First-principles data

According to RPBE, pseudomorphic Cu/Ag(110) (remark: the same calculation in r2SCAN+rVV10 missed its lab check on wetting) has a ΔE per atom for adding monolayer 1 from unstrained bulk metal (< 0 for wetting) of 0.48 eV, a γ(1 ML/substrate) − γ(bare substrate), with μ_metal = E_bulk of 0.61 J/m2, an adsorption energy per atom of the first monolayer, free-atom reference (positive = exothermic) of 2.56 eV and a ΔE_bury per atom (first ML beneath one substrate layer) of -0.05 eV.

At the r²SCAN on r²SCAN+rVV10 geometries level, one Kr atom in amorphous SiO2 (densified) (single-cell bottleneck in a ring containing 9 silicon and 9 oxygen atoms, center-to-nearest-atom distance 2.16 Å in the pristine glass, closest approach 2.62 Å between Kr and O) (remark: not checked against measurements; the glass is a bond-switching model) shows an ETS − E_gas for permeation (TS: highest point of the easiest path through the glass, gas: free-gas reference state) of 3.42 eV and a diffusion activation energy ED (maximum along the most favourable pathway through the glass, measured from the most stable site) of 2.84 eV.

At the ωB97M-V//r²SCAN+rVV10 level, SiF4 adsorbed on the clean AlN(10-10) surface (coverage 1.08 per nm², reacted: split into SiF3 (on Al and N) and F (on Al), 1 Si-F bond opened) (remark: not checked against measurements; other products may be lower) shows an energy of reactive adsorption from the gas phase, negative for exothermic adsorption of -3.75 eV.

According to ωB97M-V/C-PCM//B3LYP-D4, the aqueous cleavage of the Si-N bond of Si(NH2)(OH)2-NHSiH3 (a cluster model of silicon nitride) by water (3 further explicit waters, in pure water, associative path) (remark: this method missed its lab check) has a Gibbs free energy of the reactant complex relative to the separated reactants at 25 °C of 25.2 kJ mol⁻¹, a Gibbs free energy of the first transition state (Si-O bond formation and 2 H transfers) relative to the separated reactants at 25 °C of 60.8 kJ mol⁻¹, a ΔG for forming the first intermediate, an adduct, from the separate reactants at 25 °C of -9.8 kJ mol⁻¹, a Gibbs energy ΔG of transition state 2 (transfer of hydrogen) relative to the infinitely separated reactants at 25 °C of 37.1 kJ mol⁻¹, a relative free energy at 25 °C of the adduct formed as the second intermediate, with the sum of the isolated reactants set to zero of 35.8 kJ mol⁻¹ and a free energy of adduct intermediate IM3 with respect to the isolated reactants at 25 °C of 24.9 kJ mol⁻¹.